Calculated properties

r²SCAN run on Ba2Sr3Ta2Nb2O15 (P3m1, No. 156) (remark: doubtful: the cell and its end members may not have kept one structure) finished: energy of mixing from Ba5Ta2Nb2O15 and Sr5Ta2Nb2O15 in the P-3m1 structure = 4.652 meV/atom